First-principles data

Q: What does r²SCAN give for ordered Cd$_{0.75}$Zn$_{0.25}$O (space group Pmn2$_{1}$, No. 31)?
A: The r.m.s. amplitude of vibration of cadmium parallel to the a axis at 298 K is 0.109 Å, the u$_{rms}$(Cd) along b at 298 K is 0.111 Å, the root mean square atomic displacement (Cd, ∥ c, 298 K) is 0.112 Å, the r.m.s. amplitude of vibration of zinc parallel to the a axis at 298 K is 0.099 Å, the u$_{rms}$(Zn) along b at 298 K is 0.101 Å and the root mean square atomic displacement (Zn, ∥ c, 298 K) is 0.097 Å.

Q: What does r2SCAN+rVV10 give for MnAsSe$_{4}$ (space group C2/m, No. 12)?
A: The r.m.s. amplitude of vibration of selenium parallel to the a axis at 298 K is 0.135 Å, the u$_{rms}$(Se) along b at 298 K is 0.099 Å and the root mean square atomic displacement (Se, ∥ c, 298 K) is 0.099 Å.

Q: What does r²SCAN give for HfNi$_{2}$Si$_{2}$ (hafnium nickel silicide) (space group I4/mmm, No. 139)?
A: The root mean square atomic displacement (Hf, ∥ c, 298 K) is 0.072 Å, the root-mean-square displacement of hafnium perpendicular to the c axis at 298 K is 0.066 Å, the root mean square atomic displacement (Ni, ∥ c, 298 K) is 0.077 Å, the root-mean-square displacement of nickel perpendicular to the c axis at 298 K is 0.066 Å, the root mean square atomic displacement (Si, ∥ c, 298 K) is 0.065 Å and the root-mean-square displacement of silicon perpendicular to the c axis at 298 K is 0.068 Å.

Q: What does r²SCAN give for the Y-Fe-Ga compound YFe$_{6}$Ga$_{6}$ (space group Immm, No. 71)?
A: The r.m.s. amplitude of vibration of gallium parallel to the a axis at 298 K is 0.085 Å, the u$_{rms}$(Ga) along b at 298 K is 0.074 Å and the root mean square atomic displacement (Ga, ∥ c, 298 K) is 0.084 Å.

Task: estimate the r2SCAN+rVV10 result for Sr$_{6}$TeSe$_{2}$S$_{3}$ (space group C2/m, No. 12).
Answer: r.m.s. amplitude of vibration of selenium parallel to the a axis at 298 K 0.095 Å, u$_{rms}$(Se) along b at 298 K 0.095 Å, root mean square atomic displacement (Se, ∥ c, 298 K) 0.095 Å, r.m.s. amplitude of vibration of sulfur parallel to the a axis at 298 K 0.096 Å, u$_{rms}$(S) along b at 298 K 0.096 Å and root mean square atomic displacement (S, ∥ c, 298 K) 0.096 Å

Q: What does r2SCAN+rVV10 give for ordered Sr$_{0.5}$Ca$_{0.5}$Se$_{0.5}$S$_{0.5}$ (space group R3m, No. 160)?
A: The root mean square atomic displacement (S, ∥ c, 298 K) is 0.091 Å and the root-mean-square displacement of sulfur perpendicular to the c axis at 298 K is 0.091 Å.

Q: What does r²SCAN give for Rb2UO2Cl4·2H2O (space group P-1)?
A: The r.m.s. amplitude of vibration of rubidium parallel to the a axis at 298 K is 0.208 Å, the u$_{rms}$(Rb) along b at 298 K is 0.207 Å, the root mean square atomic displacement (Rb, ∥ c, 298 K) is 0.174 Å, the r.m.s. amplitude of vibration of uranium parallel to the a axis at 298 K is 0.158 Å, the u$_{rms}$(U) along b at 298 K is 0.174 Å and the root mean square atomic displacement (U, ∥ c, 298 K) is 0.150 Å.

Task: estimate the r²SCAN result for Cu$_{6}$TiMoSe$_{8}$ (copper titanium molybdenum selenide) (space group P-42m, No. 111).
Answer: root mean square atomic displacement (Se, ∥ c, 298 K) 0.102 Å and root-mean-square displacement of selenium perpendicular to the c axis at 298 K 0.102 Å

Q: What does r²SCAN give for La$_{2}$O(CN$_{2}$)$_{2}$ (space group C2/c, No. 15)?
A: The r.m.s. amplitude of vibration of oxygen parallel to the a axis at 298 K is 0.089 Å, the u$_{rms}$(O) along b at 298 K is 0.091 Å, the root mean square atomic displacement (O, ∥ c, 298 K) is 0.088 Å, the r.m.s. amplitude of vibration of nitrogen parallel to the a axis at 298 K is 0.101 Å, the u$_{rms}$(N) along b at 298 K is 0.103 Å and the root mean square atomic displacement (N, ∥ c, 298 K) is 0.110 Å.

Q: What does r2SCAN+rVV10 give for Sr3Al2P4 (space group Pnnm)?
A: The r.m.s. amplitude of vibration of phosphorus parallel to the a axis at 298 K is 0.099 Å, the u$_{rms}$(P) along b at 298 K is 0.082 Å and the root mean square atomic displacement (P, ∥ c, 298 K) is 0.084 Å.

Task: estimate the r²SCAN result for stannite Cu$_{2}$CdSnS$_{4}$.
Answer: root mean square atomic displacement (S, ∥ c, 298 K) 0.102 Å and root-mean-square displacement of sulfur perpendicular to the c axis at 298 K 0.102 Å

Task: estimate the r2SCAN+U result for BaV$_{4}$O$_{9}$ (barium vanadium oxide) (space group P2/c, No. 13).
Answer: r.m.s. amplitude of vibration of oxygen parallel to the a axis at 298 K 0.088 Å, u$_{rms}$(O) along b at 298 K 0.082 Å and root mean square atomic displacement (O, ∥ c, 298 K) 0.087 Å

Task: estimate the r²SCAN result for In₂CrTeO₈ (space group Cmmm, orthorhombic).
Answer: r.m.s. amplitude of vibration of indium parallel to the a axis at 298 K 0.065 Å, u$_{rms}$(In) along b at 298 K 0.071 Å, root mean square atomic displacement (In, ∥ c, 298 K) 0.052 Å, r.m.s. amplitude of vibration of chromium parallel to the a axis at 298 K 0.053 Å, u$_{rms}$(Cr) along b at 298 K 0.067 Å and root mean square atomic displacement (Cr, ∥ c, 298 K) 0.057 Å

Q: What does r²SCAN give for Ba$_{2}$TaN$_{3}$ (barium tantalum nitride) (space group C2/c, No. 15)?
A: The r.m.s. amplitude of vibration of barium parallel to the a axis at 298 K is 0.107 Å, the u$_{rms}$(Ba) along b at 298 K is 0.094 Å, the root mean square atomic displacement (Ba, ∥ c, 298 K) is 0.096 Å, the r.m.s. amplitude of vibration of tantalum parallel to the a axis at 298 K is 0.069 Å, the u$_{rms}$(Ta) along b at 298 K is 0.076 Å and the root mean square atomic displacement (Ta, ∥ c, 298 K) is 0.070 Å.

Task: estimate the r²SCAN result for BaNb$_{7}$O$_{9}$ (barium niobium oxide) (space group P4/mmm, No. 123).
Answer: root mean square atomic displacement (Ba, ∥ c, 298 K) 0.077 Å, root-mean-square displacement of barium perpendicular to the c axis at 298 K 0.083 Å, root mean square atomic displacement (Nb, ∥ c, 298 K) 0.055 Å, root-mean-square displacement of niobium perpendicular to the c axis at 298 K 0.051 Å, root mean square atomic displacement (O, ∥ c, 298 K) 0.067 Å and root-mean-square displacement of oxygen perpendicular to the c axis at 298 K 0.071 Å

Task: estimate the r²SCAN result for CoNiSi$_{4}$ (cobalt nickel silicide) (space group R-3m, No. 166).
Answer: root mean square atomic displacement (Co, ∥ c, 298 K) 0.061 Å, root-mean-square displacement of cobalt perpendicular to the c axis at 298 K 0.059 Å, root mean square atomic displacement (Ni, ∥ c, 298 K) 0.062 Å, root-mean-square displacement of nickel perpendicular to the c axis at 298 K 0.065 Å, root mean square atomic displacement (Si, ∥ c, 298 K) 0.065 Å and root-mean-square displacement of silicon perpendicular to the c axis at 298 K 0.066 Å